DFT results

| compound | case | theory | remark | ¹⁷O quadrupole coupling constant (C_Q) [MHz] |
|---|---|---|---|---|
| amorphous-phase InGaZnO4 | O atom (bonded to 3 In and 1 Ga; 3.28 Å from the defect) at an O vacancy (charge +2; the missing O was bonded to 2 In, 1 Ga and 1 Zn; nearest metals In at 2.3 Å, In at 2.3 Å, Zn at 2.5 Å, Ga at 2.9 Å and Ga at 3.2 Å) | LAK on r2SCAN geometries | such values missed their lab check; a learned potential made the glass | 1.68 |